Formula; Symmetry; Method; Maximum atomic magnetic moment μ_max [μB]; Magnetic polarization J [T]; Lowest energy among non-FM spin configurations, referenced to FM [meV per magnetic atom]
Cr₂F₇Rb; P4/mmm, tetragonal; r2SCAN+U; 2.36; 0.00; -45